Computed values

* a Si dangling bond (backed by three O) near the interface of SiO2 on Si(001) (model 2), 2.6 Å into the amorphous SiO2 from interface 1, total charge 0, reaction: Si-Cl + H2O → Si-OH + HCl: RPBE + transition-state theory with a kT/h prefactor (remark: one path at one site in one model; not checked against measurements) log10 kf (kf in s⁻¹, ZPE-corrected) at 125 °C -2.9, log10 kf (kf in s⁻¹, ZPE-corrected) at 400 °C 3.8, log10(k_rev/s⁻¹) with zero-point energy correction at 125 °C -11.7, log10(k_rev/s⁻¹) with zero-point energy correction at 400 °C -1.4